First-principles data

LDA predicts that SnPb4Se4Te (space group R3m) ((0001) biaxial strain, ε = -0.75%) has a volume per atom of 28 Å3/atom.

PBEsol gives chalcopyrite MgSiN2 (space group I-42d) (uniaxial strain ∥ [110]: +2%) a strain-induced change in total energy of 2.249 meV per atom and a stress along the uniaxial loading direction (positive for tension) of 3.493 GPa.

PBE predicts that W3NbO8 (space group Cmmm) has a density of states within about 0.4 eV of the Fermi energy of 0.325 states/eV per atom.

PBEsol predicts that AlScGa4In2Se12 (space group P1) ((010) biaxial strain, ε = -1.5%) has a volume per atom of 23 Å3/atom.

PBEsol gives rutile WO2 (remark: doubtful) a density of states within about 0.2 eV of the Fermi energy of 0.250 states/eV per atom.

LDA predicts that ZnPb5S4Se2 (space group Amm2) has a density of states within about 0.4 eV of the Fermi energy of 0.118 states/eV per atom.

AM05 predicts that V2MoHfO8 (space group P2) has a magnetic moment per atom of 0.3 μB/atom.

r2SCAN gives Cd6Se3TeS2 (space group P2) a mean Cd-site bond distance (CN = 4) of 2.686 angstrom.

AM05 predicts that MnFeNi6 (space group Fm-3m) has a magnetic moment per atom of 1.2 μB/atom.

MACE-MPA-0 (machine-learned potential) gives MnPtAgSn (space group F-43m) a ΔH_f of -0.2 eV per atom.

mBJ gives La2CH2 (space group I-4m2) (remark: doubtful) a CBM effective mass of 1.57 m₀.

MACE-MPA-0 (machine-learned potential) predicts that HfVNb2Si8 (space group Imm2) (remark: without LO-TO splitting) has a top zone-centre optical mode of 420 cm^-1.

r2SCAN gives VW2Ge2Si4 (space group C2/m) a ρ of 9.100 g/cm³, a mean nearest-neighbour distance of 2.586 angstrom, an a of 12.08 angstrom, a b of 4.552 angstrom, a cell parameter along the c axis of 4.571 angstrom and an interaxial angle β in the conventional cell of 100.9 °.

r2SCAN predicts that SnMnCu2 (space group Cmcm) ((100) biaxial strain, ε = -0.75%) has a density of states within about 0.2 eV of the Fermi energy of 0.398 states/eV per atom, a spin polarisation of the electronic states near the Fermi level of -32.59 %, a highest spin magnetic moment among all atomic sites of 3.889 μB, a strain-induced change in total energy of 1.050 meV per atom and an average in-plane normal stress (+ tensile, − compressive) of -1.359 GPa. Experimentally, unstrained SnMnCu2 (Heusler, Fm-3m) has an ordered moment of 4.1 μB (for Mn).

PET-OMAD-S (machine-learned potential) predicts that MoW2Se9 (space group Cmmm) has a lowest optical phonon frequency at Γ (imaginary shown as negative) of -103.1 cm^-1.

PBEsol predicts that zinc-blende GaN (space group F-43m) (+3% biaxial strain in the (001) plane, other dimensions held) (remark: doubtful) has a static dielectric constant κ of 12. In the lab, unstrained GaN (zincblende, F-43m) shows a static permittivity of 9.3.